1. tetragonal NaBaAgGeS$_4$ in I-4, no. 82: HSE06 calculated E$_g$ 2.8 eV
2. Rb2CdPbTe4 in I-42m: evGW@r2SCAN calculated E$_g$ 1.0 eV
3. L12 Mn$_3$Ge in Pm-3m, no. 221, -0.8% biaxial strain in the (111) plane: PBEsol calculated E$_g$ 0.0 eV [lab value: unstrained Mn3Ge (phase not stated): band gap = 0 eV (a metal, no gap)]
4. LiSc2BiO6 in R3, R3 order with 12% unlike pairs: PBEsol calculated E$_g$ 0.3 eV
5. trigonal ordered TiSnS$_{2.5}$Se$_{1.5}$ in P3m1, no. 156, at 2 GPa: revTPSS (remark: doubtful: the gap is so narrow that the bands may be crossed or inverted) calculated E$_g$ 0.0 eV
6. monoclinic ordered Hf$_{0.5}$Ti$_{0.5}$O$_2$ in Pm, no. 6, on the lattice of HfZrO4: LDA (VWN) calculated E$_g$ 2.2 eV [lab value: Hf0.5Ti0.5O2 (orthorhombic, Pbcn): optical gap = 3.42 eV (nanostructure, nanocrystalline sputtered film, allowed indirect transition, optical transmission)]
7. trigonal BaPb$_2$Te$_3$ in P-3m1, no. 164, -1% biaxial strain in the (0001) plane: HSE06 calculated E$_g$ 1.8 eV
8. cubic In$_7$Te in Fm-3m, no. 225, +1.6% uniaxial strain along [111]: r2SCAN calculated E$_g$ 0.0 eV
9. Zn3Al2S5Se in R3, +3% biaxial strain in the (0001) plane, other dimensions held: revPBE0 calculated E$_g$ 3.8 eV
10. monoclinic C$_8$H$_6$N$_2$S$_6$ in P2$_1$/c, no. 14, at 1 GPa: HSE06+D3 calculated E$_g$ 1.1 eV
11. hexagonal Ni$_2$PdCuIn$_2$ in P-6m2, no. 187: HSE06 calculated E$_g$ 0.0 eV
12. orthorhombic ordered Ga$_{0.5}$Al$_{0.5}$P$_{0.5}$As$_{0.5}$ in Pmm2, no. 25, +0.75% biaxial strain in the (100) plane: GLLB-SC calculated E$_g$ 2.0 eV
13. PtN2O2 in R-3m, +1.2% uniaxial strain along [1-100]: r2SCAN+D3(BJ) calculated E$_g$ 1.8 eV
14. Nd1 Pd2 Sn2 in I4/mmm, [100] axis strained uniaxially by -1%: HSE06 calculated E$_g$ 0.0 eV
15. triclinic CH$_3$N$_3$O$_2$Se in P-1, no. 2: optB88-vdW calculated E$_g$ 3.7 eV
16. monoclinic CaPbAl$_2$O$_5$ in Cm, no. 8: sX-LDA calculated E$_g$ 2.9 eV